Simulation summary

According to hybrid DFT (HSE06), orthorhombic ordered ZrSi0.75Ge0.25Te0.5Se0.5 [Fmm2, #42] has a ΔH_mix relative to Zr2Si2TeSe (P4mm) and Zr2Ge2TeSe (P4mm) of 2.509 meV atom⁻¹.
At the SCAN level, orthorhombic ordered ZrSi0.25Ge0.75Te0.5Se0.5 [Fmm2, #42] (remark: doubtful: it includes the strain energy of another functional's geometry) shows a ΔH_mix relative to Zr2Si2TeSe (P4mm) and Zr2Ge2TeSe (P4mm) of 4.554 meV atom⁻¹.